Computed values

La/Li-substituted SrZrO3 in the perovskite structure (1 Sr-site La and 1 Sr-site Li per 8 f.u.), most stable of the arrangements considered, mechanically free, symmetry Pm, pseudocubic a, b, c from shortest to longest by DFT (LDA) (remark: the same calculation in PBEsol on the r2SCAN+rVV10 structure missed its lab check) -> optical permittivity along a 4.70, optical permittivity along b 4.66, optical permittivity along c 4.67
clean Ru(0001), Zr atom (bonded to 4 N, and to 2 Ru of the surface) of intact adsorbed Zr(NEtMe)4, surface coverage 0.63 nm⁻² by r²SCAN ΔSCF on r²SCAN+rVV10 geometries (remark: its lab check passed, but had no case like this; its calibration, in a metal, may not carry over; less sure for a transition metal in a compound) -> core-level Zr 3d5/2 binding energy (from the Fermi level, calibrated to one measured line) 180.00 eV
chlorine-on-oxygen substitutional defect in amorphous indium-gallium-zinc oxide (In:Ga:Zn molar ratio of 1:3:6), O site, original bond lengths 1.83 Å (Ga) and 1.94, 1.94, 2.40 Å (Zn) by HSE06 (relaxed in HSE06) (remark: a learned potential made the glass; not checked against measurements; one site in one model) -> Fermi level, counted upwards from the conduction band minimum, at which the ion takes two electrons and parts into a neutral O vacancy and a distant ion (charge +1) 0.11 eV
TiN(100) slab, bare before N was replaced by 3 F at 1.4 per nm², recoil ejection of TiF2 from the surface, E_kick = 9.158 eV away from the surface along its normal, on TiF2 as a whole incl. bridging ligands, single run, 4 Ti-N and 4 F-Ti anchoring bonds, Ti 1.79 Å below the topmost atom, 0.71 nm² cell, 0 K by r²SCAN molecular dynamics -> rise of the TiF2 (at 137.66 fs) 3.51 Å, rise of the TiF2 (at 171.34 fs) 4.01 Å, rise of the TiF2 (at 207.83 fs) 4.51 Å
AlI3* on Al/Co-terminated CoAl(110) precovered with 6.6 Cl*/nm², slab area 0.91 × 10⁻¹⁴ cm² per cell by optB88-vdW//rev-vdW-DF2 (remark: the same calculation in rev-vdW-DF2 missed its lab check on clean surfaces; the layer rearranges into a higher form than its reference, and a lower one may exist; an adsorbate has partly split; it may split as it lands; a ligand has nearly left the adsorbed molecule) -> change in adsorption energy from the clean surface (positive if weaker) 1.86 eV
a-InGaZnO (In:Ga:Zn = 2:1:3), In atom (bonded to 5 O at 2.08 to 2.19 Å), undefected host, quenched structure no. 5 by LAK on r²SCAN geometries (remark: such values missed their lab check, which had only other elements; a learned potential made the glass) -> quadrupole coupling C_Q of ¹¹⁵In 162 MHz
hexagonal lanthana, Al-on-La substitution paired with a Sr-on-La substitution, charge -1, C1 but nearly Cs symmetry, local vibrational mode: the 2nd highest of 4, mostly of atoms other than the defect's Al by RPBE at r²SCAN's lattice (remark: its lab check passed, but had no case like this) -> harmonic wavenumber 643 cm-1
B-niobium(V) oxide (C2/c, no. 15), Co in an interstitial position by DFT-HSE06 -> distance from the Co atom to its nearest neighbour, O (charge +7) 1.81 Å, distance from the Co atom to its nearest neighbour, O (charge +4) 1.77 Å, distance from the Co atom to its nearest neighbour, O (charge +3) 1.85 Å, distance from the Co atom to its nearest neighbour, O (charge +2) 1.97 Å, distance from the Co atom to its nearest neighbour, O (charge +1) 2.02 Å
non-polar Pbcn phase of HfO2 with 6.25% of the cations replaced by Sr and 6.25% by Mo, 0 GPa, Hf28Sr2Mo2O64 quasirandom supercell, single configuration by r²SCAN+rVV10 -> mean Bader charge of Sr 1.61 e, mean Bader charge of Hf 2.73 e, mean Bader charge of Mo 2.88 e, mean Bader charge of O -1.33 e
hydroxylated (101) face of α-cristobalite SiO2 with 4.9 OH nm⁻² present as single silanols, band of the O-H stretch of hydrogen-bonded OH bonded to Si (the higher in wavenumber of 2 such; one mode per cell) at the reacting site after the step O-H* + SiMe3(OEt) → O-SiMe2(OEt)* + CH4, computational cell 1.6 nm² in area by r²SCAN+rVV10 (remark: such values missed their lab check in r2SCAN+rVV10; the product may have lower forms; rough for a hydrogen-bonded group) -> anharmonic wavenumber (Morse estimate) 3330 cm-1
nickel monosilicide (Pnma, no. 62), freestanding 1.11-nm-thick (001)-oriented thin film, atomic layers: 16, termination: Si on Ni (both surfaces), as-cut outer layer spacing: 0.59 Å, adsorbate: H (ordered, top surface, 5.9 atoms/nm²), temperature: 300 K, current direction: [010], projection: atomic spheres by DFT-r2SCAN -> share of the ballistic conductance (layer 12 from the top, Si) 2.3 %, share of the ballistic conductance (layer 13 from the top, Si) 2.5 %, share of the ballistic conductance (layer 14 from the top, Ni) 9.9 %, share of the ballistic conductance (layer 15 from the top, Ni) 13.6 %, share of the ballistic conductance (layer 16 from the top, Si) 5.3 %
monoclinic gallium(III) oxide, Hf-on-Ga substitution paired with a Mg-on-Ga substitution, charge +1, spin 1/2, on the Ga site with 6 O at a mean 2.00 Å and the Ga site with 6 O at a mean 2.00 Å, about C1 symmetry, nucleus: Hf with 6 O at 1.97 to 2.18 Å, part of the defect, 4.8 Å from the atom with the most spin by PBEsol on HSE06 geometries -> net spin on the atom (in its Voronoi cell) 0.000 electrons
a-InGaZnO (In:Ga:Zn = 5:1:3), In atom (bonded to 5 O; to 6 O without the defect; 2.46 Å from the defect) at an O vacancy (charge +2; the missing O was bonded to 2 In and 2 Zn; nearest metals In at 2.3 Å, In at 2.5 Å, Zn at 2.5 Å, Zn at 2.7 Å and Zn at 2.8 Å) by DFT-r2SCAN (remark: such values missed their lab check, which had only other elements; a learned potential made the glass; includes a lasting rearrangement of the glass) -> quadrupole coupling C_Q of ¹¹⁵In -262 MHz, field-gradient asymmetry η 0.19
amorphous In-Zn oxide (In:Zn = 2:1), In atom (bonded to 5 O; 2.38 Å from the defect) at interstitial H (charge -1; as a hydroxyl; nearest metals In at 2.4 Å, In at 2.7 Å, In at 2.7 Å, In at 3.3 Å and In at 3.4 Å) by DFT-r2SCAN (remark: such values missed their lab check, which had only other elements; a learned potential made the glass; it may ionize in a larger cell; metals trap two of the electrons, and in HSE06 such forms are almost never as stable as charge +1; the sign means little, as η is near 1) -> quadrupole coupling C_Q of ¹¹⁵In 254 MHz, field-gradient asymmetry η 0.94
aluminum antimonide, Na-on-Al substitution, q = -2 by DFT-PBEsol (remark: rough, as an atom is too loosely held to be harmonic) -> on-site force constant of Na (softest direction) 3.7 eV/Å², on-site force constant of Na (intermediate direction) 3.9 eV/Å², on-site force constant of Na (stiffest direction) 4.0 eV/Å²
Al(C2H5)Cl2 adsorbed on Al-terminated D023-ZrAl3(110) by r²SCAN+rVV10//rev-vdW-DF2 (remark: the same calculation in rev-vdW-DF2 missed its lab check on binding energies) -> harmonic free energy of adsorption at 10 Pa (200 °C) -0.75 eV, harmonic free energy of adsorption at 10 Pa (300 °C) -0.48 eV, harmonic free energy of adsorption at 10 Pa (400 °C) -0.21 eV
a free-standing (101) film of 6 cation layers cut from tetragonal (P42/nmc) ZrO2, indexed on a 3.6 × 3.6 × 5.2 Å cell, with 2 H2O taken up on each face, doped with 1 Ti for Zr per 45 Å² cell, dopants in the outermost cation layer by LDA on r²SCAN+rVV10 geometries (remark: not checked against measurements; sensitive to the arrangement of H) -> change on doping in the vacuum-level step (face near the dopants minus far face) 0.24 eV
first transition state in the aqueous cleavage of the Si-O bond of Si(CH2OH)(OH)2-OSiH3 (a cluster model of a low-k film or a silane's monolayer) by HF2⁻, 3 further explicit waters, etchant at 1 mol/L, associative path; at this point: Si-F forms by ωB97M-V/SMD//B3LYP-D4 -> Si-O Wiberg bond order (bond to the leaving group) 0.63, intrinsic atomic orbital charge on the central Si 1.79 e, intrinsic atomic orbital charge on the leaving O -1.03 e, Si-F Wiberg bond order (forming bond) 0.23
HfSiO4 (I41/amd), B on Si's site next to F on O's site, charge 0, atom: F with 2 Hf at 2.08 to 2.21 Å, 1 B at 2.25 Å and 2 O at 2.39 to 2.45 Å, part of the defect by PBEsol ΔSCF on r²SCAN geometries (remark: such values missed their lab check, which had only other elements) -> core-level F 1s binding-energy shift (relative to F on O's site at charge +1) -2.89 eV
reaction Al(hfac)Cl2* → AlCl2* + hfac* on Al/Cu-terminated η2-CuAl(001) (axes b < c < a), hfac: hexafluoroacetylacetonate by rev-vdW-DF2 (remark: this method puts whole depositions too far uphill) -> reaction energy (each species adsorbed separately) 0.75 eV
a 3-atom Bi cluster on bare NiAl(110), unreacted with the surface by r²SCAN+rVV10 (remark: this method missed its lab check) -> energy of the heaped or upright form less the flat-lying form 3.43 eV
iridium (Fm-3m, no. 225), iodine atoms randomly occupying iridium lattice sites, N_defects/N_sites = 2.9/100 by r²SCAN on PBEsol geometries -> rough share of the projected density of states at the Fermi level (on Ir) 99 %, rough share of the projected density of states at the Fermi level (on I) 1 %
monoclinic HfO2 (P21/c), La on Hf's site next to Y on Hf's site, charge -1, spin 1/2, about C1 symmetry, nucleus: Y with 7 O at 2.15 to 2.46 Å, part of the defect, 2.17 Å from the atom with the most spin by r²SCAN on HSE06 geometries (remark: this charge is never the stable one; the isotropic part lacks core polarization) -> isotropic ⁸⁹Y hyperfine coupling a 6.45 MHz, axial ⁸⁹Y hyperfine coupling b (A∥ = a + 2b) -0.57 MHz
SiF2I2(ads) → SiF2I(ads) + I(ads) on CoSi2(110) with mixed Co/Si termination by harmonic transition-state theory on RPBE//rev-vdW-DF2 -> log10 of the backward rate constant in s⁻¹ (300 °C, per site at unit coverages) -1.3, log10 of the reaction probability per collision from the gas (300 °C) -8.2